LAK on r2SCAN geometries run on amorphous InGaZnO4 of low density (5.24 g/cm³), O atom (bonded to 2 In and 1 Zn; 2.73 Å from the defect) at an O vacancy holding one H (charge +1; as H on metal; the missing O was bonded to 1 In and 2 Zn; nearest metals In at 1.9 Å, Zn at 2.2 Å, Zn at 2.3 Å, Zn at 3.3 Å and In at 4.1 Å) (remark: such values missed their lab check; a learned potential made the glass; includes a lasting rearrangement of the glass) finished: quadrupole coupling C_Q of ¹⁷O = 5.92 MHz
r2SCAN with semicore states run on amorphous indium-gallium oxide (3:1 In:Ga), O atom (bonded to 2 In and 1 Ga at 1.86 to 2.14 Å), defect-free, quenched sample 3 (remark: such values missed their lab check; a learned potential made the glass) finished: quadrupole coupling C_Q of ¹⁷O = 5.41 MHz